Calculated properties

Within r²SCAN, Ba<sub>3</sub>RhAs<sub>3</sub> (F-43m) is found to have a density ρ of 5.04 g/cm^3, an energy above the convex hull of competing phases of 222 meV per atom, an atomisation energy per atom of 3.86 eV per atom and an electronic DOS g(E<sub>F</sub>) of 0.45 per eV per atom.
Within r2SCAN+rVV10, Cd<sub>3</sub>SnP<sub>2</sub>S<sub>2</sub> (P3m1) is found to have a density ρ of 4.65 g/cm^3, an energy above the convex hull of competing phases of 202 meV per atom, an atomisation energy per atom of 2.86 eV per atom and an electronic DOS g(E<sub>F</sub>) of 0.36 per eV per atom.